According to r2SCAN+U, Li₂NiTi₄O₄(PO₄)₄ (space group P1̄, no. 2) (remark: the magnetic order is undecided) has a maximum local moment m_max of 1.71 μB, a saturation magnetization of 0.07 T and an energy gain of the FM state over the most stable alternative spin configuration of 0.0 meV per magnetic atom. At the r2SCANh level, LaO(O2) (space group Cmcm) (remark: the magnetic order is undecided) shows a maximum local moment m_max of 0.34 μB, a saturation magnetization of 0.00 T and an energy gain of the FM state over the most stable alternative spin configuration of -1 meV per magnetic atom. At the DFT-r2SCAN level, Ag₂FeSnSe₄ (space group I4̄2m, no. 121) shows a maximum local moment m_max of 3.32 μB, a saturation magnetization of 0.00 T and an energy gain of the FM state over the most stable alternative spin configuration of -17 meV per magnetic atom. According to DFT-r2SCAN, CaCu₃Mn₂Ru₂O₁₂ (space group C2/m, no. 12) (remark: the magnetic order is undecided) has a maximum local moment m_max of 2.64 μB, a saturation magnetization of 0.18 T, an absolute spin polarisation at the Fermi level of 98 % and an energy gain of the FM state over the most stable alternative spin configuration of -1 meV per magnetic atom. At the DFT-r2SCAN level, Fe₅Al₄ (space group I4/mmm, no. 139) shows a maximum local moment m_max of 2.82 μB, a saturation magnetization of 1.25 T, an absolute spin polarisation at the Fermi level of 40 % and an energy gain of the FM state over the most stable alternative spin configuration of 119 meV per magnetic atom. At the r2SCAN+U level, Sr₂CaCu₆(BO₃)₆ (space group C2, no. 5) shows a maximum local moment m_max of 0.68 μB, a saturation magnetization of 0.00 T and an energy gain of the FM state over the most stable alternative spin configuration of -10 meV per magnetic atom. According to DFT-r2SCAN, Sc3Si2 (space group P4/mbm) (remark: the magnetic order is undecided) has a maximum local moment m_max of 0.14 μB, a saturation magnetization of 0.07 T, an absolute spin polarisation at the Fermi level of 9 % and an energy gain of the FM state over the most stable alternative spin configuration of 2 meV per magnetic atom. According to DFT-r2SCAN, Ta₂Ru (space group I4/mmm, no. 139) has a maximum local moment m_max of 0.23 μB, a saturation magnetization of 0.05 T, an absolute spin polarisation at the Fermi level of 42 % and an energy gain of the FM state over the most stable alternative spin configuration of 6 meV per magnetic atom. According to DFT-r2SCAN, NaGdTiO₄ (space group Pbcm, no. 57) has a maximum local moment m_max of 6.83 μB, a saturation magnetization of 0.00 T and an energy gain of the FM state over the most stable alternative spin configuration of -3 meV per magnetic atom. At the r2SCAN+U level, Mg2MnSbO6 (space group P1) shows a maximum local moment m_max of 3.35 μB, a saturation magnetization of 0.00 T and an energy gain of the FM state over the most stable alternative spin configuration of -2 meV per magnetic atom. According to DFT-r2SCAN, ZrFe₄P₂ (space group P4₂/mnm, no. 136) has a maximum local moment m_max of 2.47 μB, a saturation magnetization of 1.22 T, an absolute spin polarisation at the Fermi level of 45 % and an energy gain of the FM state over the most stable alternative spin configuration of 37 meV per magnetic atom. At the DFT-r2SCAN level, PrZnSn (space group Pnma, no. 62) (remark: 4f moments left out; the magnetic order is undecided) shows a maximum local moment m_max of 0.10 μB, a saturation magnetization of 0.04 T, an absolute spin polarisation at the Fermi level of 1 % and an energy gain of the FM state over the most stable alternative spin configuration of 1 meV per magnetic atom. At the r2SCAN+U level, PaV₃O₆ (space group R3, no. 146) shows a maximum local moment m_max of 2.03 μB, a saturation magnetization of 0.20 T and an energy gain of the FM state over the most stable alternative spin configuration of -47 meV per magnetic atom. At the r2SCAN+U level, Ti₂WO₆ (space group P3̄1m, no. 162) shows a maximum local moment m_max of 0.94 μB, a saturation magnetization of 0.24 T and an energy gain of the FM state over the most stable alternative spin configuration of 2 meV per magnetic atom. According to DFT-r2SCAN, Mn3As (space group Cmcm) has a maximum local moment m_max of 3.60 μB, a saturation magnetization of 0.00 T, an absolute spin polarisation at the Fermi level of 0.00 % and an energy gain of the FM state over the most stable alternative spin configuration of -93 meV per magnetic atom. According to DFT-r2SCAN, Mn₃PtN antiperovskite has a maximum local moment m_max of 3.39 μB, a saturation magnetization of 0.00 T, an absolute spin polarisation at the Fermi level of 0.00 % and an energy gain of the FM state over the most stable alternative spin configuration of -109 meV per magnetic atom. According to DFT-HSE06, NiHfF₆ (space group Fm3̄m, no. 225) (remark: the magnetic order is undecided) has a maximum local moment m_max of 1.78 μB and a saturation magnetization of 0.00 T. According to r2SCAN+U, Sr₃CuMnO₆ (space group C2/c, no. 15) has a maximum local moment m_max of 2.62 μB, a saturation magnetization of 0.00 T and an energy gain of the FM state over the most stable alternative spin configuration of -6 meV per magnetic atom. According to r2SCAN+rVV10, Mn₄H₇ (space group P6₃/mmc, no. 194) has a maximum local moment m_max of 3.74 μB, a saturation magnetization of 0.00 T and an energy gain of the FM state over the most stable alternative spin configuration of -249 meV per magnetic atom. According to DFT-r2SCAN, ScRu₃Al₂ (space group Cmmm, no. 65) (remark: the magnetic order is undecided) has a maximum local moment m_max of 0.20 μB, a saturation magnetization of 0.06 T, an absolute spin polarisation at the Fermi level of 13 % and an energy gain of the FM state over the most stable alternative spin configuration of 0.0 meV per magnetic atom. According to DFT-r2SCAN, VPd₆Al (space group Fm3̄m, no. 225) has a maximum local moment m_max of 1.66 μB, a saturation magnetization of 0.00 T, an absolute spin polarisation at the Fermi level of 0.00 % and an energy gain of the FM state over the most stable alternative spin configuration of -23 meV per magnetic atom. According to r2SCAN+U, K3Ni2O4 (space group Cmcm) (remark: the magnetic order is undecided) has a maximum local moment m_max of 0.76 μB, a saturation magnetization of 0.08 T and an energy gain of the FM state over the most stable alternative spin configuration of 0.0 meV per magnetic atom. According to DFT-HSE06, CaW₂O₆ (space group Pnma, no. 62) has a maximum local moment m_max of 0.22 μB and a saturation magnetization of 0.10 T. According to DFT-r2SCAN, CoTeO₄ (space group P2₁/c, no. 14) has a maximum local moment m_max of 2.57 μB, a saturation magnetization of 0.00 T and an energy gain of the FM state over the most stable alternative spin configuration of -23 meV per magnetic atom.